Calculated properties

Crystal & Case & Functional & Remark & Stable charge state q at E_F = E_V (amorphous InGaZn4O7) [e] \\
\hline
an O vacancy with added N near the interface of amorphous Al2O3 on amorphous InGaZn4O7 & 0.2 Å into the amorphous Al2O3 from interface 1 & TASK & one site in one model; shallow levels aren't counted; the defect moves or rebonds away from this site; includes a wider rearrangement of the stack; a charge that is stable in HSE06 wasn't tried in r2SCAN & 4 \\